Computed values

crystal  space group  functional  result
SrCaZnGa  Amm2  r2SCAN meta-GGA  nearest-neighbour Zn–Ga distance 2.67 Å; nearest-neighbour Ca–Zn distance 3.09 Å; nearest-neighbour Sr–Zn distance 3.30 Å
monoclinic Ag2Na2PuSe4  C2/m  r2SCAN meta-GGA  nearest-neighbour Ag–Se distance 2.61 Å; nearest-neighbour Pu–Se distance 2.87 Å; nearest-neighbour Na–Se distance 3.01 Å
orthorhombic Ta5Zr  Cmmm  r2SCAN meta-GGA  minimum Ta–Ta interatomic distance 2.82 Å; nearest-neighbour Zr–Ta distance 2.90 Å
tetragonal AsCuPd5  P4/mmm  r2SCAN meta-GGA  nearest-neighbour Pd–As distance 2.48 Å; nearest-neighbour Pd–Cu distance 2.74 Å; minimum Pd–Pd interatomic distance 2.74 Å
monoclinic Al9Ca2Pd3  C2/c  r2SCAN meta-GGA  nearest-neighbour Pd–Al distance 2.57 Å; nearest-neighbour Ca–Al distance 3.04 Å
tetragonal Au2NiZn  P4/mmm  r2SCAN meta-GGA  nearest-neighbour Au–Zn distance 2.72 Å; nearest-neighbour Ni–Au distance 2.72 Å
TlI-type AgCl  Cmcm  r2SCAN meta-GGA  nearest-neighbour Ag–Cl distance 2.73 Å
hexagonal Al2Ga9Mg  P6/mmm  r2SCAN meta-GGA  nearest-neighbour Ga–Al distance 2.65 Å; minimum Ga–Ga interatomic distance 2.77 Å; minimum Mg–Mg interatomic distance 2.94 Å
tetragonal AlInY2  P4/mmm  r2SCAN meta-GGA  nearest-neighbour Y–Al distance 3.19 Å; nearest-neighbour Y–In distance 3.19 Å
V4NiGaC2  P-6m2  r2SCAN meta-GGA  nearest-neighbour V–C distance 2.00 Å; nearest-neighbour V–Ni distance 2.54 Å; nearest-neighbour V–Ga distance 2.69 Å
KNF5  C2/m  r2SCAN+rVV10  nearest-neighbour N–F distance 1.37 Å; minimum F–F interatomic distance 1.95 Å; nearest-neighbour K–F distance 2.70 Å
monoclinic Co3FeLa2  Cm  r2SCAN meta-GGA  nearest-neighbour Fe–Co distance 2.47 Å; nearest-neighbour La–Co distance 2.85 Å